pyrite-type SiN2, +2.4% uniaxial strain along [001] by HSE06+BSE → refractive index at 589 nm with excitons 2.347